Calculated properties

DFT (LDA) gives orthorhombic Ga$_2$S$_3$(100) (space group Imm2) (film thickness 12.6 Å) an average nearest-neighbor distance ⟨d$_{NN}$⟩ of 2.229 Å, a geometric slab thickness excluding atomic radii of 12.75 Å and a minimum interatomic distance of 2.179 Å.
DFT-PBEsol predicts that the (001) surface of rock-salt PbTe (space group Fm-3m) (16.1 Å film) has an average nearest-neighbor distance ⟨d$_{NN}$⟩ of 3.106 Å, a geometric slab thickness excluding atomic radii of 12.85 Å and a minimum interatomic distance of 3.042 Å.
DFT-PBEsol gives monoclinic ordered Zr$_{0.25}$Ti$_{0.75}$N(010) (space group C2/m) (film thickness 4.6 Å) an average nearest-neighbor distance ⟨d$_{NN}$⟩ of 2.043 Å, a geometric slab thickness excluding atomic radii of 2.987 Å and a minimum interatomic distance of 2.002 Å.
PBE+D3(BJ) gives a sheet of InGa5Te6 (space group Cm) (1 layer) an average nearest-neighbor distance ⟨d$_{NN}$⟩ of 2.591 Å, a distance between the outermost atomic planes of 5.699 Å, a length of lattice vector a of 4.121 Å and a cell length b of 23.66 Å.
DFT (LDA) predicts that a thin (110)-oriented layer of InSb (ca. 9 Å thick, outermost antimony exchanged for arsenic) has an average nearest-neighbor distance ⟨d$_{NN}$⟩ of 2.677 Å, a distance between the outermost atomic planes of 6.958 Å and a substituent–host nearest-neighbor distance in the film of 2.626 Å.
DFT (LDA) gives rhombohedral ordered Ga$_{0.25}$Al$_{0.75}$As(11$\bar{2}$0) (space group R3m) (film thickness 6.0 Å) an average nearest-neighbor distance ⟨d$_{NN}$⟩ of 2.425 Å, a geometric slab thickness excluding atomic radii of 4.443 Å and a minimum interatomic distance of 2.407 Å.
DFT-PBE predicts that a freestanding sheet of PbGe$_3$SSe$_2$Te has an average nearest-neighbor distance ⟨d$_{NN}$⟩ of 2.590 Å, a distance between the outermost atomic planes of 2.806 Å, a length of lattice vector a of 4.066 Å, a cell length b of 9.016 Å, a Pb–neighbour distance averaged over the 5 closest atoms of 3.067 Å and a Ge–neighbour distance averaged over the 5 closest atoms of 2.940 Å.
rev-vdW-DF2 predicts that a two-dimensional crystal of rhombohedral GeBiSbTe4 (space group No. 160) (1L nanosheet) has an average nearest-neighbor distance ⟨d$_{NN}$⟩ of 2.999 Å, a distance between the outermost atomic planes of 11.24 Å and a length of lattice vector a of 4.270 Å.
PBE+D3(BJ) gives a sheet of Nb3Br8 (space group R-3m) (2 layers) an average nearest-neighbor distance ⟨d$_{NN}$⟩ of 2.621 Å, a distance between the outermost atomic planes of 10.48 Å and an average spacing between adjacent layers of 6.457 Å.
DFT-PBEsol gives rhombohedral ordered Cd$_{0.4}$Zn$_{0.6}$S$_{0.6}$Te$_{0.4}$(11$\bar{2}$0) (space group R3m) (film thickness 6.1 Å) an average nearest-neighbor distance ⟨d$_{NN}$⟩ of 2.388 Å, a geometric slab thickness excluding atomic radii of 5.012 Å and a minimum interatomic distance of 2.243 Å.
DFT-PBEsol gives orthorhombic TaWMoP$_3$(010) (space group Amm2) (film thickness 6.5 Å) an average nearest-neighbor distance ⟨d$_{NN}$⟩ of 2.449 Å, a geometric slab thickness excluding atomic radii of 5.998 Å and a minimum interatomic distance of 2.378 Å.
DFT-PBE predicts that tetragonal ZrFePdSi$_2$(100) (space group I$\bar{4}$m2) (film thickness 5.8 Å) (remark: doubtful) has an average nearest-neighbor distance ⟨d$_{NN}$⟩ of 2.410 Å, a geometric slab thickness excluding atomic radii of 4.396 Å and a minimum interatomic distance of 2.264 Å.
PBE+D3(BJ) predicts that a freestanding sheet of 2H-TaS$_2$ (4 ML) has an average nearest-neighbor distance ⟨d$_{NN}$⟩ of 2.468 Å, a distance between the outermost atomic planes of 21.22 Å and an average spacing between adjacent layers of 6.027 Å.
DFT-PBEsol predicts that the (110) surface of Ni2GeSi (space group Pmm2) (6.8 Å film) has an average nearest-neighbor distance ⟨d$_{NN}$⟩ of 2.325 Å, a geometric slab thickness excluding atomic radii of 4.740 Å and a minimum interatomic distance of 2.279 Å.
DFT-PBEsol gives the (001) surface of IrCoSi2 (space group P21) (9.2 Å film) an average nearest-neighbor distance ⟨d$_{NN}$⟩ of 2.340 Å, a geometric slab thickness excluding atomic radii of 7.494 Å and a minimum interatomic distance of 2.281 Å.
DFT-PBE gives monoclinic Sc$_2$TiSiO$_7$(010) (space group Cm) (film thickness 8.8 Å) an average nearest-neighbor distance ⟨d$_{NN}$⟩ of 1.782 Å, a geometric slab thickness excluding atomic radii of 7.723 Å and a minimum interatomic distance of 1.630 Å.
DFT-PBE predicts that rhombohedral ordered GaP$_{0.4}$As$_{0.6}$(11$\bar{2}$0) (space group R3m) (film thickness 6.0 Å) has an average nearest-neighbor distance ⟨d$_{NN}$⟩ of 2.411 Å, a geometric slab thickness excluding atomic radii of 4.574 Å and a minimum interatomic distance of 2.345 Å.
DFT-PBEsol gives monoclinic Al$_5$InP$_3$As$_3$(010) (space group Cm) (film thickness 12.0 Å) an average nearest-neighbor distance ⟨d$_{NN}$⟩ of 2.393 Å, a geometric slab thickness excluding atomic radii of 10.97 Å and a minimum interatomic distance of 2.340 Å.
PBE+D3(BJ) predicts that a freestanding sheet of rhombohedral BiSbI$_6$ (space group R3) (1 layer thick) has an average nearest-neighbor distance ⟨d$_{NN}$⟩ of 3.046 Å, a distance between the outermost atomic planes of 3.612 Å and a length of lattice vector a of 7.474 Å.
DFT-PBE gives tetragonal Sr$_2$TiSnO$_6$(100) (space group I4/m) (film thickness 5.6 Å) an average nearest-neighbor distance ⟨d$_{NN}$⟩ of 2.022 Å, a geometric slab thickness excluding atomic radii of 4.810 Å and a minimum interatomic distance of 1.759 Å.
DFT-PBE predicts that monoclinic TaVO$_5$(010) (space group P2$_1$/m) (film thickness 7.5 Å) has an average nearest-neighbor distance ⟨d$_{NN}$⟩ of 1.765 Å, a geometric slab thickness excluding atomic radii of 6.186 Å and a minimum interatomic distance of 1.603 Å.
DFT-PBE predicts that hexagonal ZnTe(11$\bar{2}$0) (space group P6$_3$mc) (film thickness 8.7 Å) has an average nearest-neighbor distance ⟨d$_{NN}$⟩ of 2.620 Å, a geometric slab thickness excluding atomic radii of 6.910 Å and a minimum interatomic distance of 2.598 Å.
DFT-PBEsol gives the (10-10) surface of PtCu5 (space group P-3m1) (9.0 Å film) an average nearest-neighbor distance ⟨d$_{NN}$⟩ of 2.486 Å, a geometric slab thickness excluding atomic radii of 7.911 Å and a minimum interatomic distance of 2.444 Å.
DFT-PBEsol predicts that orthorhombic Ga$_2$AlSb$_3$(010) (space group Imm2) (film thickness 6.5 Å) has an average nearest-neighbor distance ⟨d$_{NN}$⟩ of 2.649 Å, a geometric slab thickness excluding atomic radii of 4.870 Å and a minimum interatomic distance of 2.639 Å.
DFT-PBEsol predicts that the (100) surface of Ga2SeS (space group Pmn21) (3.7 Å film) has an average nearest-neighbor distance ⟨d$_{NN}$⟩ of 2.362 Å, a geometric slab thickness excluding atomic radii of 2.709 Å and a minimum interatomic distance of 2.291 Å.
DFT-PBE predicts that D03 Fe$_3$Si(110) (film thickness 7.9 Å) has an average nearest-neighbor distance ⟨d$_{NN}$⟩ of 2.413 Å, a geometric slab thickness excluding atomic radii of 6.056 Å and a minimum interatomic distance of 2.403 Å.
DFT-PBEsol gives tetragonal HfGeO$_4$(001) (space group I4$_1$/a) (film thickness 10.5 Å) an average nearest-neighbor distance ⟨d$_{NN}$⟩ of 1.844 Å, a geometric slab thickness excluding atomic radii of 9.668 Å and a minimum interatomic distance of 1.791 Å.
PBE+D3(BJ) gives a freestanding sheet of monoclinic WMo$_2$S$_3$Se$_3$ (space group Cm) (2 ML) an average nearest-neighbor distance ⟨d$_{NN}$⟩ of 2.444 Å, a distance between the outermost atomic planes of 9.670 Å and an average spacing between adjacent layers of 6.244 Å.
DFT-PBE predicts that monoclinic Ti$_3$Ta$_2$NbC$_6$(100) (space group C2/m) (film thickness 14.0 Å) has an average nearest-neighbor distance ⟨d$_{NN}$⟩ of 2.153 Å, a geometric slab thickness excluding atomic radii of 12.48 Å and a minimum interatomic distance of 2.055 Å.
DFT-PBE predicts that trigonal Ti$_2$VCN$_2$(10$\bar{1}$0) (space group P$\bar{3}$m1) (film thickness 7.8 Å) (remark: doubtful) has an average nearest-neighbor distance ⟨d$_{NN}$⟩ of 1.969 Å, a geometric slab thickness excluding atomic radii of 6.636 Å and a minimum interatomic distance of 1.824 Å.
DFT-PBEsol predicts that orthorhombic MnFe$_2$(001) (space group Fmmm) (film thickness 5.9 Å) has an average nearest-neighbor distance ⟨d$_{NN}$⟩ of 2.370 Å, a geometric slab thickness excluding atomic radii of 3.854 Å and a minimum interatomic distance of 2.370 Å.
DFT-PBEsol predicts that zeta-Nb$_4$C$_3$(11$\bar{2}$0) (film thickness 7.8 Å) has an average nearest-neighbor distance ⟨d$_{NN}$⟩ of 2.095 Å, a geometric slab thickness excluding atomic radii of 6.275 Å and a minimum interatomic distance of 2.032 Å.